According to r²SCAN, PbUO4 (space group Pbcm) has a hole mass (along b) of 0.82 m_e, a hole mass (along a) of 0.88 m_e and a hole mass (along c) of 1.3 m_e.
At the r²SCAN level, TcSi (space group P213) shows an electrons per atom (filled shells, Tc 4d) of 6.3, a band centre from the Fermi level (filled shells, Tc 4d) of -2.85 eV, an electrons per atom (filled shells, Si 3p) of 2.6 and a band centre from the Fermi level (filled shells, Si 3p) of -4.37 eV.
At the r²SCAN level, Pt9Ga2Sb (space group P4/mmm) shows a colour CIELAB (L*) of 84, a colour CIELAB (a*) of -2, a colour CIELAB (b*) of 2 and a colour CIELAB (C*) of 3.
At the r²SCAN level, Ho5ErN6 (space group C2/m) shows a volume of 14.2 Å³ per atom.